| compound | case | functional | remark | C–Si bond distance in the adsorbate [Å] | Si–H bond distance in the adsorbate [Å] |
|---|---|---|---|---|---|
| SiH(CH3)3 coadsorbed with acac on Mo(110) (acac preadsorbed at 2.3 nm⁻²) | 1.75 nm² cell, acac: acetylacetonate | rev-vdW-DF2 | the layer has a lower arrangement that the search missed | 1.88 | 1.50 |